Calculated properties

Within PBE0, MgPb3Sn2S6 [P3m1] (-1.5% biaxial strain in the (0001) plane, other dimensions held) (remark: doubtful) is found to have a calculated bandgap energy of 0.6 eV. Cr₂Ga₂SeS₅ [Cm] (no spin) was studied in HSE06 hybrid DFT (remark: doubtful: it includes the strain energy of another functional's geometry), where its total energy with respect to the ferromagnetically initialized calculation equals 3071 meV per Cr atom. Within N12, AuRhO₂ [P6₃/mmc] (remark: doubtful) is found to have a static εr of 15. CaCoAgSi2 [I-4m2] (on the lattice of CaCoCuSi2) was studied in r2SCAN meta-GGA, where its single-crystal elastic constant C13 equals 121.1 GPa, its single-crystal elastic constant C33 equals 270.9 GPa, its single-crystal elastic constant C44 equals 84.33 GPa, its maximum spin magnetic moment on a single atom equals 1.296 μB, its Poisson's ratio (Hill) equals 0.287 and its polycrystalline longitudinal elastic wave velocity vl equals 6.684 km s⁻¹. V₂Cr₃ [I4/mmm] (-3% biaxial strain in the (001) plane) was studied in DFT-LDA, where its density of electronic states g(E) within roughly 0.2 eV on either side of the Fermi level equals 0.635 states/eV per atom. Within MACE-MPA-0 (machine-learned potential), Ba₄Co [Fdd2] is found to have a Hill-averaged shear modulus GH of 6.83 GPa, an E_Hill of 17.14 GPa, a Poisson's ratio (Hill) of 0.255, a polycrystalline longitudinal elastic wave velocity vl of 2.301 km s⁻¹, a vt (polycrystal) of 1.319 km s⁻¹ and an elastic Debye temperature θD of 117.3 K. Within vdW-DF-C09, Ti₅In₂ [C2/m] is found to have a density of electronic states g(E) within roughly 0.2 eV on either side of the Fermi level of 1.051 states/eV per atom. Within rev-vdW-DF2, WSn2Se6 [P-6m2] (on the lattice of WMo2Se6) is found to have a density of electronic states g(E) within roughly 0.2 eV on either side of the Fermi level of 0.341 states/eV per atom. GaAl6P7 [R3m] was studied in r2SCAN meta-GGA, where its formation energy per atom equals -0.7 eV atom⁻¹. TaZn7 [Fm-3m] (+3% uniaxial strain along [111]) was studied in GGA-PBEsol, where its density of electronic states g(E) within roughly 0.2 eV on either side of the Fermi level equals 0.289 states/eV per atom and its axial stress under uniaxial loading (tensile positive) equals 4.568 GPa. Within PET-OMAD-S (machine-learned potential), MgNbPt2 [P4/mmm] is found to have a lowest q = 0 optical phonon frequency ν_opt (minus sign if imaginary) of 88.96 cm-1. ordered Si₀.₅Ge₀.₂Sn₀.₃ [Imm2] was studied in PET-MAD-S 1.6 (machine-learned potential) (remark: without LO-TO splitting), where its maximum zone-center phonon frequency (no LO-TO splitting) equals 443 cm-1. Within MEAM (force field), Mn₃Ni₅ [Cmmm] (remark: doubtful: it relaxed to a cell whose proportions differ from the given one's by over 8%) is found to have an atomic volume of 11 A^3/atom. Sc₃Ni₂Cd [P4/mmm] was studied in GGA-PBEsol, where its bulk modulus B0 equals 97 GPa. FeGa [Pm3̄m] was studied in WC (remark: doubtful: it includes the strain energy of another functional's geometry), where its formation energy per atom equals 0.0 eV atom⁻¹. Within PET-MAD-S 1.6 (machine-learned potential), MgPb4S5 [R-3m] (-1% uniaxial strain along [11-20]) is found to have an atomic volume of 25 A^3/atom.